compound, space group, system, method, result
HfZr, P-6m2, 3 + 3 superlattice, PBE, D_calc 9.773 g cm⁻³; ⟨dNN⟩ 3.152 Å; a-axis lattice constant 3.214 Å; cell parameter along the c axis 15.37 Å; average distance from Hf to its 12 nearest neighbors 3.177 Å; average distance from Zr to its 12 nearest neighbors 3.200 Å
AlInGa2Sb4, P-4m2, 1 + 1 superlattice, PBE, D_calc 5.035 g cm⁻³; ⟨dNN⟩ 2.723 Å; a-axis lattice constant 4.474 Å; cell parameter along the c axis 12.66 Å; average distance from In to its 4 nearest neighbors 2.835 Å; average distance from Al to its 4 nearest neighbors 2.712 Å
BaSrHfZrO6, P4/mmm, 2 + 2 superlattice, PBEsol, D_calc 6.879 g cm⁻³; ⟨dNN⟩ 2.236 Å; a-axis lattice constant 4.146 Å; cell parameter along the c axis 16.59 Å; average distance from Hf to its 6 nearest neighbors 2.072 Å; average distance from Zr to its 6 nearest neighbors 2.074 Å
InAlSbP, Pmm2, -, PBEsol, D_calc 4.552 g cm⁻³; ⟨dNN⟩ 2.518 Å; a-axis lattice constant 4.199 Å; b-axis lattice constant 4.265 Å; cell parameter along the c axis 5.999 Å; average distance from Sb to its 4 nearest neighbors 2.692 Å